Simulation summary

[HSEsol] YMn2B2 (#139), neutral Mn-on-Y antisite defect, 25 atoms/cell: density of states within about 0.4 eV of the Fermi energy = 0.274 states/eV per atom, spin polarization near E_F = -8.57 %, total magnetization of the cell = 29.35 μ_B, largest local magnetic moment (spin contribution) = 4.564 μ_B
[r2SCAN] Lu2MoWN6 (#146): electron band mass = 0.59 m₀
[vdW-DF-C09] BaSbO3 (#148): hole eff. mass (directional harmonic avg.) = 0.634 m₀, highest zone-center phonon frequency of the computed cell = 543.1 cm-1
[HSE06] Ag2InAsSe4 (#39): calculated energy gap = 1.8 eV